{"formula": "rutile GeO2", "case": "Ge-site Os, charge 0, spin 1, about D2h symmetry, nucleus: Ge with 6 O at 1.88 to 1.91 Å, 3.44 Å from the atom with the most spin, mean of 4 alike", "xc": "r²SCAN on HSE06 geometries", "remark": "the isotropic part lacks core polarization", "⁷³Ge Fermi contact hyperfine interaction [MHz]": 1.44, "⁷³Ge anisotropic hf coupling A_aniso (A∥ = A_iso + 2A_aniso) [MHz]": -0.04}